DFT results

Crystal	Symmetry	Functional	Result
KRbNa2Cd2Te4	C222	GGA-PBEsol	volume 33 Å³/atom
ordered Cd0.5Zn0.5SnO3	R3	r²SCAN	E_f -1.7 eV per atom